First-principles data

With r²SCAN+rVV10, we obtain for the reaction Si-H* + SiMe3(OMe) → Si-SiMe3* + MeOH (ligand exchange on a hydrogen-ended surface) on H-passivated Si(100)-(2×1), each dimer atom bonded to one H (periodic surface cell, 1.18 nm²) a d_Si-Si (new bond, final state) of 2.37 angstrom.